First-principles data

| Formula | Case | Functional | Remark | Leading-edge position of the O K-edge XAS at σ_abs = 0.25 Mb [eV] | Center of gravity of the O K-edge absorption from 528 to 548 eV [eV] | Energy position of peak 1 of 3 in the O K-edge X-ray absorption near-edge structure [eV] | Energy of the 2nd of 3 maxima in the oxygen K-edge X-ray absorption spectrum [eV] | Energy of the 3rd of 3 peaks in the O K-edge XAS spectrum [eV] |
|---|---|---|---|---|---|---|---|---|
| a-InGaZnO₄ obtained at a quenching rate of 270 K ps⁻¹ | O atom (neighbours Ga at 1.88 Å (which has 4 O), Zn at 1.98 Å (4 O), In at 2.11 Å (5 O)), defect-free, quenched sample 7, 1 eV broadening, energy scale calibrated to ZnO's measured peak | r2SCAN with half a core hole | such values missed their lab check; a learned potential made the glass | 531.56 | 538.70 | 533.0 | 536.3 | 538.2 |